hexagonal Mn<sub>3</sub>Ge [P6<sub>3</sub>/mmc, #194]
functional: PBEsol+DMFT
largest local d moment surviving at long times in the paramagnet: 1.545 μ_B
max. d-shell μ<sub>inst</sub>: 2.429 μ_B
effective mass enhancement: 3.591